Calculated properties

Co monomer on a monolayer of Pt strained pseudomorphically to Ir(111) by r²SCAN+rVV10 (remark: the added element's arrangement is assumed) => distance to the nearest Pt atom (at its lowest site) 2.48 Å, height above the clean surface's outermost atom (at its lowest site) 1.92 Å, Bader charge (at its lowest site) 0.56 e, magnitude of its Hirshfeld spin moment (at its lowest site) 2.29 μB, energy in the hcp hollow less that in the fcc hollow 0.036 eV